PBEsol on HSE06 geometries run on 3C-SiC, Mo-for-Si substitution (Mo_Si), 3C polytype, charge +1, spin 1/2, about D2d symmetry, nucleus: Mo with 4 C at 1.98 Å, part of the defect and with the most spin (remark: not checked against measurements) finished: ⁹⁵Mo quadrupolar coupling constant CQ = -4.97 MHz
HSE06 run on AlN, Mo-for-Al substitution (Mo_Al), charge 0, spin 1/2, about Cs symmetry, nucleus: Mo with 5 N at 1.98 to 2.63 Å, part of the defect and with the most spin (remark: not checked against measurements; the ground state is unsure) finished: ⁹⁵Mo quadrupolar coupling constant CQ = -4.44 MHz, quadrupole asymmetry parameter = 0.53